First-principles data

orthorhombic tridymite (SiO2) in C2221, (110) surface, 13.2 Å film by DFT (PBEsol) => ionisation energy 6.56 eV; vs observed: SiO2 (amorphous): ionisation energy = 9.4 eV
TiHfZrPb3O9 in Pm, no. 6 by DFT (PBEsol) => directional harmonic mean hole mass ⟨1/mh*⟩⁻¹ 0.544 m₀
GaBNP in P3m1, no. 156 by PBE+D3(BJ) => calculated energy band gap 0.44 eV
Sr4AlGa3Si4H4 in P3m1 by r2SCAN meta-GGA => directional harmonic mean hole mass ⟨1/mh*⟩⁻¹ 0.786 m₀, SrAlSiH–SrGaSiH mixing energy (P3m1 endmembers as reference) 1.569 meV atom⁻¹